Computed values

compound; space group; case; functional; result
Sc2AlGaN4; C2/m; +2.4% biaxial strain in the (001) plane, other dimensions held; DFT (PBEsol); "lowest ω_opt(Γ) (< 0 if imaginary) 110.2 cm^-1; mean high-frequency relative permittivity 8.627; polarization-averaged long-wavelength refractive index 2.937"
PtCo3; Pm-3m; -; EAM (force field); lowest ω_opt(Γ) (< 0 if imaginary) 150.4 cm^-1
NbMoN; P4/nmm; +1% biaxial strain in the (001) plane; r2SCAN meta-GGA; lowest ω_opt(Γ) (< 0 if imaginary) 138.2 cm^-1
Cd5ZnS4Se2; Pmm2; -; SevenNet-0 (machine-learned potential); lowest ω_opt(Γ) (< 0 if imaginary) 28.98 cm^-1
K2HfH6; P-62m; -; PET-MAD-S 1.6 (machine-learned potential); lowest ω_opt(Γ) (< 0 if imaginary) 90.12 cm^-1
Pb4SnS4Se; R-3m; -; r2SCAN meta-GGA; lowest ω_opt(Γ) (< 0 if imaginary) -43.49 cm^-1
GeBi2Se4; R-3m; -; GFN1-xTB (tight binding); lowest ω_opt(Γ) (< 0 if imaginary) -185.0 cm^-1
MgIrCuGa; F-43m; -; DFT (PBEsol); lowest ω_opt(Γ) (< 0 if imaginary) 113.3 cm^-1
vanadium diphosphide (VP2); C2/m; -1.6% uniaxial strain along [001]; PET-MAD-S 1.6 (machine-learned potential); lowest ω_opt(Γ) (< 0 if imaginary) 208.3 cm^-1
B5P2AsSb2; R3m; -; DFT (PBEsol); lowest ω_opt(Γ) (< 0 if imaginary) 74.04 cm^-1
RbAu2PS4; I222; on the lattice of RbAu2PSe4; DFT (PBEsol); lowest ω_opt(Γ) (< 0 if imaginary) 18.75 cm^-1
CrGeF6; P-1; on the lattice of CuGeF6; DFT (PBEsol); lowest ω_opt(Γ) (< 0 if imaginary) 106.4 cm^-1
BaSrCa2O2S2; P3m1; -; r2SCAN meta-GGA; "lowest ω_opt(Γ) (< 0 if imaginary) 53.91 cm^-1; mean high-frequency relative permittivity 3.667; polarization-averaged long-wavelength refractive index 1.915; optical birefringence (extraordinary minus ordinary) -0.005"
RbBrF2; P63/mmc; +2% biaxial strain in the (0001) plane, other dimensions held; SevenNet-0 (machine-learned potential); lowest ω_opt(Γ) (< 0 if imaginary) 19.59 cm^-1
Zr3ZnGa3Ge2; P-62m; -; MACE-MPA-0 (machine-learned potential); lowest ω_opt(Γ) (< 0 if imaginary) 81.09 cm^-1
Pb5SnS5Te; P3m1; -; MACE-MPA-0 (machine-learned potential); lowest ω_opt(Γ) (< 0 if imaginary) 16.58 cm^-1